Calculated properties

r2SCAN gives tetragonal CaZrFe4Si4 (P4/mmm) a quadrupole coupling size (Zr) of 8.61 MHz, a highest NQR line (Zr) of 2.58 MHz, a field gradient Vzz (Fe) of 0.52 ×10²¹ V/m² and a field gradient's asymmetry (Fe) of 0.08.
r2SCAN+rVV10 predicts that orthorhombic C10H7ClO (Pna21) has a quadrupole coupling size (Cl) of 68.5 MHz and a highest NQR line (Cl) of 34.3 MHz.